Computed values

Cu2FeAlO4(11-20) surface (P-3m1, trigonal), 7.0 Å thick layer by DFT-r2SCAN => mean distance to the closest neighbouring atom 1.836 Å, vertical distance between the film's topmost and bottommost nuclei 6.031 Å, min. internuclear distance 1.765 Å
RhPt2Pd8(001) surface (C2/m, monoclinic), 11.8 Å thick layer by DFT-r2SCAN => mean distance to the closest neighbouring atom 2.681 Å, vertical distance between the film's topmost and bottommost nuclei 11.04 Å, min. internuclear distance 2.615 Å
BaMnAs2O8(100) surface (C2/m, monoclinic), 8.1 Å thick layer by DFT-HSE06 (remark: not the ground state) => mean distance to the closest neighbouring atom 1.774 Å, vertical distance between the film's topmost and bottommost nuclei 7.690 Å, min. internuclear distance 1.658 Å
MnB(001) surface (Cmcm, orthorhombic), 13.2 Å thick layer by DFT-r2SCAN => mean distance to the closest neighbouring atom 1.968 Å, vertical distance between the film's topmost and bottommost nuclei 11.82 Å, min. internuclear distance 1.758 Å
Mg4CuO5(110) surface (I4/mmm, tetragonal), 4.2 Å thick layer by DFT-r2SCAN => mean distance to the closest neighbouring atom 2.046 Å, vertical distance between the film's topmost and bottommost nuclei 2.529 Å, min. internuclear distance 2.017 Å
La3Bi7, slab cut parallel to the (010) plane, about 13 Å thick, with tin in place of the outermost bismuth by DFT-PBEsol => mean distance to the closest neighbouring atom 3.331 Å, geometric thickness (center to center of the outermost atoms) 9.953 Å, nearest-neighbor distance between a substituted site and the rest of the film 3.423 Å
Y2CuGa, slab cut parallel to the (110) plane, about 7 Å thick, with gold in place of the outermost gallium by DFT-PBEsol => mean distance to the closest neighbouring atom 2.913 Å, geometric thickness (center to center of the outermost atoms) 4.899 Å, nearest-neighbor distance between a substituted site and the rest of the film 2.888 Å
Zr4C2TeSe(11-20) surface (P-6m2, hexagonal), 3.5 Å thick layer by DFT-r2SCAN => mean distance to the closest neighbouring atom 2.350 Å, vertical distance between the film's topmost and bottommost nuclei 3.711 Å, min. internuclear distance 2.177 Å